Computed values

ωB97M-V/SMD//B3LYP-D4 with no outer waters run on aqueous [Ga(C5H5N)(H2O)5]³⁺ ion, octahedral, singlet, ligand bound by 1 ring N; ligand, in any protonation state: pyridine finished: Ga charge in Knizia's intrinsic atomic orbital scheme = 1.38 e, intrinsic atomic orbital charge on the pyridine ligand = 0.35 e, mean IAO partial charge on the H₂O ligands = 0.25 e, most positive H atomic charge (IAO) = 0.457 e
ωB97M-V/SMD//B3LYP-D4 with no outer waters run on [GaF3(OH)(H2O)2]⁻(aq), singlet with an octahedral ligand arrangement finished: Ga charge in Knizia's intrinsic atomic orbital scheme = 1.36 e, mean IAO partial charge on the F ligands = -0.69 e, hydroxo ligand charge q(OH) from IAO population analysis = -0.61 e, mean IAO partial charge on the H₂O ligands = 0.16 e, most positive H atomic charge (IAO) = 0.431 e